Calculated properties

- Mo3NbS3Se2Te3 (Pm, no. 6), +2.25% strain applied along the [100] axis: PBE+D3(BJ) E(ε) − E(0) 3.836 meV per atom, uniaxial stress σ (positive in tension) 2.925 GPa
- smithsonite (ZnCO3) (R-3c, no. 167), (10-10) in-plane biaxial strain of -1.5%: GGA-PBE unit-cell parameter c 15.02 Å, crystal density 4.346 g cm⁻³, ⟨dNN⟩ 1.456 Å, minimum first-shell coordination distance d_min of Zn 2.103 Å, distance from Zn to its farthest first-shell neighbor 2.151 Å, strain along the (10-10) plane normal 1.162 % [experiment: unstrained ZnCO3 (calcite type (smithsonite), R-3c): a = 4.653, c = 15.025 Å (299 K, X-ray diffraction); unstrained ZnCO3 (calcite type, R-3c): density 4.43 g/cm³]
- ordered Ga0.25In0.25Al0.5N (P4/mmm, no. 123), at 2 GPa: PBE+D3 (remark: doubtful) hole eff. mass (directional harmonic avg.) 0.448 m_e
- PtCs3F5 (P4/mbm, no. 127): r²SCAN crystal density 5.518 g cm⁻³, ⟨dNN⟩ 2.444 Å, unit-cell parameter a 7.911 Å, unit-cell parameter c 6.624 Å, average nearest-neighbor distance at the 4-coordinate Pt site 1.986 Å
- GaCoNa2O4 (P-3m1, no. 164): LDA (remark: doubtful: it includes the strain energy of another functional's geometry) formation energy from the elements -1.84 eV per atom
- Ru2LaGe2 (I4/mmm, no. 139), (110) in-plane biaxial strain of -2%: GGA-PBE cell volume per atom 18.8 A^3/atom
- Na2TaNbO6 (Amm2), +2.4% uniaxial strain along [010]: GGA-PBE calculated band gap 2.35 eV
- Pt3TeS2Se3, nanosheet, both in-plane lattice constants changed by +2%: PBE0@PBE E_vac − E_VBM 6.44 eV
- lithium niobate-type TiMgO3: GGA-PBEsol formation energy from the elements -3.02 eV per atom [experiment: TiMgO3 (geikielite, R-3): formation enthalpy -375.8 kcal/mol]
- Mn2Co3Fe5 (P4/mmm, no. 123): GGA-PBEsol DOS within ~0.2 eV of EF 0.976 states/eV per atom, spin polarisation near the Fermi level 3.69 %, maximum local spin moment 2.678 Bohr magnetons
- Ir2La3Gd2 (C2/c, no. 15): PBE+U formation energy from the elements -0.54 eV per atom
- Sb2B3N5 (R3m, no. 160), +1% strain applied along the [0001] axis: GGA-PBEsol cell volume per atom 9.5 A^3/atom